First-principles data

compound & case & theory & remark & Si 2p3/2 BE shift from Si with 4 bonded Br neighbors in SiBr4 vapor [eV] \\
\hline
bare monoclinic HfO2(-111) & Si atom (in Br3Si; bonded to 3 Br, and to O of the surface) of reacted SiBr4 (split into Br3Si (on Hf and O) and Br (on Hf)), coverage 0.76 per nm² & HSE06 ΔSCF on r²SCAN+rVV10 geometries & not checked against measurements; other products may be lower & -0.92 \\